Calculated properties

[PBE+D3(BJ)] tetragonal germanium(IV) oxide [No. 141]: calculated minimum direct band gap = 2.908 eV [lab value: GeO2 (rutile, P42/mnm): band gap 4.68 eV]
[optB88-vdW] rhombohedral ZnTiSb2 [No. 160] (remark: doubtful: it includes the strain energy of another functional's geometry): ΔHf = 0.0 eV atom⁻¹
[MACE-MPA-0 (machine-learned potential)] Li16Nb2N8O [R-3], neutral Li vacancy (next to 6 Li, 3 N and 1 O), 27-atom cell, from the pure elements: E_form = 1.6 eV
[HSE06@PBE] alpha-stannous selenide [No. 62]: calculated minimum direct band gap = 1.147 eV [lab value: smallest direct gap 1.3 eV (bulk)]